compound	symmetry	system	functional	vacuum work function [eV]
AuCoO2	R-3m	(11-20) surface, 10.0 Å film	r²SCAN	4.9
La3Cu	#44	(100) slab, d_slab = 5.4 Å	BEEF-vdW	3.2